According to r²SCAN, MgNi4Sn6 in I-42m has a states at the Fermi level of 0.41 per eV per atom.
According to r²SCAN+U, NaMnP2O7 in P21 has a quadrupole coupling size (Mn) of 36.2 MHz and a highest NQR line (Mn) of 10.8 MHz.